MnAu9Pt2 (P4/mmm) by PET-OMat-S (machine-learned potential) -> G_Hill 21.83 GPa, Young's modulus (Voigt–Reuss–Hill average) 62.41 GPa, elastic constant C11 162.1 GPa, elastic constant C12 139.0 GPa, elastic constant C13 138.8 GPa, elastic constant C33 163.5 GPa
SrCaNi4F12 (C2/m) by PBEsol+DMFT -> largest long-lived d-shell local moment in the paramagnetic state 1.934 Bohr magnetons, max. instantaneous d moment 1.950 Bohr magnetons
Mn4FePtPd4 (P4mm) by MACE-MPA-0 (machine-learned potential) (remark: not the ground state; doubtful: it relaxed to a cell whose proportions differ from the given one's by over 8%) -> frequency of the lowest Γ-point optical mode (negative values denote imaginary frequencies) 56.44 cm⁻¹
rock-salt YN (Fm-3m), -0.8% biaxial strain in the (110) plane by MACE-MPA-0+D3(BJ) (machine-learned potential) -> frequency of the lowest Γ-point optical mode (negative values denote imaginary frequencies) 225.0 cm⁻¹
Ba2BiPbS6 (P4/mmm) by MACE-MPA-0 (machine-learned potential) -> volume per atom 29.2 A^3/atom
Pd4ZnO8 (R-3m) by PBEsol+DMFT -> largest long-lived d-shell local moment in the paramagnetic state 1.654 Bohr magnetons, max. instantaneous d moment 1.744 Bohr magnetons
GaAl2As3 (P3m1), +2.4% isotropic strain within the (0001) plane by r2SCAN meta-GGA -> electron effective mass 0.12 mₑ
K4Au2PBi (Amm2) by LMBJ -> electron effective mass 0.45 mₑ